[r²SCAN+rVV10] α-RuI3 [R-3, #148], two-dimensional crystal, 3-layer: cleavage energy = 0.28 J m-2
[DFT-LDA] W2C [Pbcn]: mean density of states in a window of roughly ±0.4 eV centred on E_F = 0.484 states/eV per atom
[DFT-LDA] Heusler MnCo2Si [Fm-3m], Pd substituting for Co, 1 in 16 (remark: doubtful: it includes the strain energy of another functional's geometry): substitutional energy = 1.02 eV
[DFT (PBEsol)] Sn2GeS2Se4, two-dimensional crystal: electron affinity (EA) = 5.45 eV